Computed values

HSE predicts that ScGd₅TeO₁₂ (space group P1) has a conduction-band effective mass of 0.67 m_e. PET-OMat-S (machine-learned potential) predicts that Au₃Mo (space group Pmmn) has a bulk modulus of 168 GPa. GGA-PBEsol predicts that Ti4GaSiC2 (space group P-6m2) has a computed bandgap energy of 0.0 eV. HSE gives stannite Cu2CdSiTe4 (space group I-42m) (+3% biaxial strain in the (110) plane) a computed bandgap energy of 1.0 eV. GGA-PBEsol predicts that AlCuPt₂ (space group Cmmm) has an enthalpy of formation of -0.7 eV atom⁻¹. HSE predicts that RuPd3 (space group Pm-3m) has a volume of 14 Å³/atom. GGA-PBEsol gives LuSr₂PO₆ (space group Fm-3m) (initial space group: Fm-3m) (remark: without LO-TO splitting) a highest Γ-point phonon frequency of 834 cm^-1. HSE predicts that Au3In (space group Pmmn) (+0.75% biaxial strain in the (001) plane) has a near-Fermi-level density of states (DOS, window half-width ≈ 0.2 eV) of 0.271 states/eV per atom and an average in-plane stress (tensile positive) of 1.080 GPa.